compound & space group & system & functional & remark & result \\
\hline
wurtzite Al$_{0.83}$Sc$_{0.17}$N doped with 50% Ga on the cation sites & - & zero stress, one Ga$_{24}$Al$_{16}$Sc$_8$N$_{48}$ SQS supercell, coherent switching path through the planar layered-hexagonal structure & r2SCAN+rVV10 & this method missed its lab check; real films switch at far lower fields & intrinsic switching field from the maximum slope of the energy path, forward 30.0 MV/cm; intrinsic coercive field from the maximum slope of the switching path, backward 30.0 MV/cm \\
S replacing Si at the (011) twin boundary in NiSi with the MnP structure & - & one solute per 0.66 nm² of boundary area & RPBE & not checked against measurements & energy change on moving the solute from a substitutional site in bulk NiSi to the most stable segregation site -0.18 eV \\
Si(110) surface with each topmost Si atom bonded to one H atom & - & etch step (*Si)(*SiH)SiF2 + HF(g) → (*SiH)SiF3 + *SiH (HF breaking the Si-Si back bond; once the site has reacted with 1 HF), 1.25 nm² supercell & HSE06-D3(BJ)//r2SCAN+rVV10 with a ωB97M-V cluster correction & r2SCAN+rVV10 missed its lab check on barriers; a higher saddle may lie on the way & energy barrier from the adsorbed reactants to the transition state 1.43 eV; transition state energy E$_{TS}$ referenced to the free reactants 1.19 eV; E$_a$ (reverse) 3.22 eV \\
PtAl$_2$ & Fm$\bar{3}$m & C bound to the Al vacancy, C environment: 4 Al + 1 Pt, off-lattice host Pt & r2SCAN meta-GGA & - & QTAIM atomic charge q(C) -2.38 e; QTAIM atomic basin volume of C 18.4 Å³ \\
OH-terminated amorphous SiO$_2$ (4.1 OH nm⁻²) & - & reaction Ru(chd)(CO)3 → Ru(chd)(CO)2* + CO (Ru(chd)(CO)3 = tricarbonyl(1,3-cyclohexadiene)ruthenium) at a full inhibitor layer of trimethoxy(propyl)silane (bound by Si(nPr)(OMe)3 + H* → SiC5H13O2* + CH4O; 2.8 per nm²), less one molecule per cell,, surface cell area 1.45 nm², p = 10 Pa & transition-state theory on ωB97M-V//r2SCAN+rVV10 & not checked against measurements; an unconfirmed saddle; one patch of a glass that a learned potential made; the slab has a lower form; with estimated vibrations & Arrhenius activation energy of the reaction from the adsorbed state at 250 °C 1.43 eV; base-10 logarithm of the unimolecular rate constant from the adsorbed state in s⁻¹ at 250 °C -1.2; log10 of the reverse rate constant in s⁻¹ at 250 °C 9.3; log10 of the reactive uptake coefficient at 250 °C -13.0 \\
gaseous HfMeCl3 & - & name: trichloro(methyl)hafnium & ωB97X-D3(BJ) & - & distance between the hafnium and carbon atoms 2.176 angstrom; distance between the central Hf atom and a coordinating Cl atom 2.328 angstrom; C–Hf–Cl interatomic angle 106 °; Cl-Hf-Cl bond angle 113 ° \\
gas-phase dissociative electron attachment e⁻ + Si(CH2Ph)Cl3 → SiCl3⁻ + CH2Ph & - & - & PBE0-D3(BJ)//ωB97X-D3(BJ) & not checked against measurements & minimum energy thermochemically required for the reaction at 0 K 0.51 eV \\
gas-phase reaction Se(iBu)2 → Se(iBu) + iBu & - & - & PBE0-D3(BJ) & - & BDE_298 263.9 kJ/mol; reaction entropy at 298 K and 1 bar 201 J/(mol K) \\
Rh & Fm-3m & A step (close-packed, with a square microfacet) on the (111) surface, unreconstructed, one layer high & GGA-PBEsol & the same calculation in r2SCAN+rVV10 missed its lab check & step-edge energy per unit length normalised by that of the close-packed B-type edge (triangular microfacet) 1.09; step formation energy β per unit length extrapolated to infinite terrace width from 6.2–13.1 Å wide terraces 209.3 meV/Å \\
polar dissociation of an isolated SnCl$_2$Br molecule to SnClBr⁺ and Cl⁻ by electron impact & - & - & PBE0-D3(BJ)//ωB97X-D3(BJ) & not checked against measurements & minimum energy thermochemically required for the reaction at 0 K 8.04 eV \\
CH$_3$NC adsorbed on the Ir(111) surface & - & - & optB88-vdW//rev-vdW-DF2 & the same calculation in rev-vdW-DF2 missed its lab check & ΔE$_{form}$ with CH$_4$, NH$_3$ and H$_2$ gases as the energy reference 2.00 eV \\
fourth transition state in the aqueous cleavage of the Si-N bond of Si(NH2)3-NH2 (a cluster model of silicon nitride) by HF with acetic acid & - & 3 further explicit waters, etchant at 1 mol/L, its parts already together, associative path; at this point: H transfer & B3LYP-D4/C-PCM & - & silicon–nitrogen separation along the bond to the leaving group 1.960 angstrom; absolute value of the imaginary frequency 606 cm^-1 \\
gaseous TaMe4⁻ & - & triplet, anion of: tetramethyltantalum & r2SCAN-D4//ωB97X-D3(BJ) & the singlet is spin-contaminated, so the true gap is probably about twice this & ΔE$_{elec}$(singlet − triplet) 0.25 eV \\
one Ag atom on free-standing monolayer h-BN with a single B vacancy, at 6% biaxial tension & - & where it lands, in a periodic sheet of 71 atoms & r2SCAN+rVV10 & - & highest occupied eigenvalue aligned to the electrostatic vacuum potential on the atom's side -5.99 eV; lowest unoccupied level relative to vacuum on the atom side -4.55 eV \\
otherwise clean Si(001)-2×1 having one As atom as dimer partner of the first atom & - & reaction H* + H* → H2(g) (recombinative desorption) at neighbouring atoms of two dimers in one row (Si-H and Si-H), surface cell area 2.36 nm² & rev-vdW-DF2//r2SCAN+rVV10 & r2SCAN+rVV10 missed its lab check on barriers; a bare dimer is flat rather than buckled in some state & energy barrier 2.00 eV; reverse activation barrier measured from the adsorbed final state 0.01 eV \\
gas-phase reaction BiEtCl2 → BiCl2 + Et & - & - & a collision-limit estimate on ωB97M(2)//PBE0-D3(BJ) & not checked against measurements & upper-limit estimate of log10(k$_∞$ / s⁻¹) at T = 200 °C -3.2; upper-limit estimate of log10(k$_∞$ / s⁻¹) at T = 300 °C 0.8; upper-limit estimate of log10(k$_∞$ / s⁻¹) at T = 400 °C 3.6 \\
amorphous Si$_3$N$_4$ film surface with NH$_2$ and NH site densities of 4.3 and 4.3 nm⁻², respectively & - & reaction [C5H7O2]* + WCl5 → Cl* + [C5H7O2]WCl4 at a full inhibitor layer of acetylacetone (enol) (bound by Hacac + NH2* → C5H7O2* + NH3; 3.4 per nm²), surface cell area 1.16 nm², p = 10 Pa & transition-state theory on r2SCAN+rVV10 & not checked against measurements; a higher saddle may lie on the way; from a constrained structure, not a true saddle; its edge-sharing tetrahedra may be unusually reactive; one patch of a glass that a learned potential made; the slab has a lower form; with estimated vibrations & Arrhenius activation energy of the reaction from the adsorbed state at 400 °C 4.27 eV; log10 of the pre-exponential factor for the reaction from the adsorbed state in s⁻¹ at 400 °C 13.2; base-10 logarithm of the unimolecular rate constant from the adsorbed state in s⁻¹ at 400 °C -18.7; log10 of the reverse rate constant in s⁻¹ at 400 °C -5.4; log10 of the reactive uptake coefficient at 400 °C -25.0 \\
aqueous cleavage of the Al-O bond of Al(OH)2(H2O)-OSi(OH)3 (a cluster model of a silicate of Al) by HF2⁻ with NH4⁺ & - & via initial addition of the incoming ligand to the metal, 1 M etchant as a preformed complex, 3 added explicit waters & ωB97M-V/SMD//B3LYP-D4 & this method missed its lab check; the metal has fewer neighbors than in many solids, so may react far more easily than its film; the metal may hold too few waters; ωB97M-V's barriers on metals are below measured ones; forms with a further bridge, which can be much lower, were left out & Gibbs free energy barrier at 25 °C (largest rise from the reactants or any preceding minimum) 57.6 kJ/mol; decadic logarithm of the Eyring–Polanyi rate per bond in s⁻¹ at 25 °C with the pre-formed etchant complex at 1 mol dm⁻³ 2.7 \\
polar orthorhombic Hf$_{0.5}$Zr$_{0.5}$O$_2$ (space group 29) with cation-site Y at 18.8% and compensating O vacancies on 4.69% of the O sublattice & - & no applied stress, one SQS realization with cell contents Hf$_{13}$Zr$_{13}$Y$_6$O$_{61}$ & r2SCAN meta-GGA & not checked against measurements; the polar phase is strongly distorted; a more distorted form of the stress-free polar phase is lower & bulk modulus (Voigt–Reuss–Hill average) 197 GPa; isotropic aggregate shear modulus, (G$_V$ + G$_R$)/2 88 GPa \\
bcc W(110) / D022 Al3Ti(112) junction & - & ordered bottom → top, 12:3 lateral supercell, strained ≤1.1%, close-packed directions in parallel & GGA-PBEsol & the same calculation in r2SCAN missed its lab check; an idealized interface & work of adhesion between lower W and upper Al$_3$Ti 4.57 J m-2 \\
gas-phase dissociative electron attachment e⁻ + BCl2(OMe) → BCl2 + OCH3⁻ & - & - & B2GP-PLYP-D3(BJ)//ωB97X-D3(BJ) & not checked against measurements & minimum energy thermochemically required for the reaction at 0 K 4.30 eV \\
gas-phase reaction SiHMe(OEt)2 + HF → SiHF(OEt)2 + CH4 & - & - & ωB97M-V//PBE0-D3(BJ) & not checked against measurements; the barrier from the reactants' complex may be much higher & Δ‡H (one step, 298 K, from separated reactants) 125.2 kJ/mol; one-step Gibbs free energy barrier at 298 K and 1 bar relative to the separated reactants 174 kJ/mol; one-step Gibbs free energy barrier at 500 K and 1 bar relative to the separated reactants 207 kJ/mol; one-step Gibbs free energy barrier at 700 K and 1 bar relative to the separated reactants 240 kJ/mol \\
fluorinated α-Al2O3(0001), with 15.3 F per nm² & - & reaction Al* + TMEDA(g) → Al(TMEDA)* (TMEDA = tetramethylethylenediamine) at a top Al atom (originally bonded to 3 O and 3 F), 1.37 nm² cell & HSE06-D3(BJ)//r2SCAN+rVV10 & not checked against measurements; a state may be metastable & reaction energy of ligand uptake -0.35 eV \\
WF$_4$Cl → WF$_4$ + Cl (gas phase) & - & - & ωB97M-V//ωB97X-D3(BJ) & not checked against measurements & D_0 3.17 eV \\
the gas-phase dissociation FeS⁻ → Fe + S⁻ & - & - & ωB97M-V//ωB97X-D3(BJ) & not checked against measurements; a ground state's spin is unsure & dissociation energy (T = 0 K) 2.67 eV \\
loss of the cyclo-CH$_2$CHCHCHCHCH ligand from Ru(cyclo-CH$_2$CHCHCHCHCH)(C$_6$H$_6$)* to the Ru(0001) surface, leaving Ru(C$_6$H$_6$)* & - & - & rev-vdW-DF2 & this method missed its lab check; the barrier may be far too high, as the path may not begin at the reactant's lowest pose & E$_{TS}$ − E$_{IS}$, with the adsorbed reactant as initial state 0.93 eV \\
amorphous InZnO_x (In/Zn = 1/3) & - & O atom (bonded to 4 In at 2.16 to 2.32 Å), pristine, quenched model 1 & r2SCAN with semicore states & such values missed their lab check; a learned potential made the glass & ¹⁷O quadrupolar coupling constant C_Q -2.20 MHz \\
GaN(10$\bar{1}$0) passivated with one NH$_2$ group on every outermost Ga and one H atom on every outermost N & - & band of the wag of NH2 bonded to Ga (mixed with the rock of NH2 bonded to Ga; 6 modes per cell), 1.0 nm² supercell & rev-vdW-DF2 & not checked against measurements & I$_{IR}$ per cell (E ⊥ surface) 19 km/mol \\
rutile TiO$_2$ codoped with 1 Be_Ti and 2 Ta_Ti per 16 f.u. & - & lowest-energy configuration in the search, zero-stress geometry, symmetry Cm, a ≤ b along the parent rutile axes & GGA-PBEsol & the same calculation in r2SCAN+rVV10 missed its lab check; the rutile cell is partly reconstructed; the rutile cell can't hold a distortion that may lower it; the cell is polar, so this may be a frozen ferroelectric's response; undoped rutile TiO2 comes out much too soft & wavenumber of the soft transverse optical phonon polarised along a 65 cm^-1; soft-mode frequency (E ∥ b) 72 cm^-1; soft-mode frequency (E ∥ c) 61 cm^-1; ratio of the soft-mode dielectric strength to the ionic permittivity along a 0.15; relative contribution of the soft mode to the lattice dielectric constant along b 0.18; soft-mode dielectric strength normalised to the sum over all polar phonons (E ∥ c) 0.51 \\
clean W(110) & - & inhibitor layer of isopropanol (bound by iPrOH → C3H7O* + ½ H2), 1.48 nm² surface unit cell & r2SCAN+rVV10 & this method missed its lab check on layers' densities and losses & saturation density of molecules, until sites are exhausted or further molecules bind over 1.3 eV more weakly than the first 4.0 molecules per nm² \\
aqueous [RuF(OH)4(H2O)]²⁻ & - & octahedral, doublet & B3LYP-D4/C-PCM with 12 explicit outer waters & - & average Ru–F bond length 2.079 angstrom; mean Ru–O(hydroxido) bond length 2.041 angstrom; mean Ru–O(water) bond distance 2.167 angstrom; number of solute–H···OH₂ hydrogen bonds to the outer waters 5; number of hydrogen bonds accepted from outer-sphere water molecules 10 \\
CH3C(N)NH adsorbed on Co(0001) & - & - & rev-vdW-DF2 & - & q$_{ads}$ (Bader) -0.90 e; change in work function due to adsorption of one adsorbate per 0.85 nm² -0.96 eV; highest harmonic vibrational frequency of the adsorbate 3350 cm^-1 \\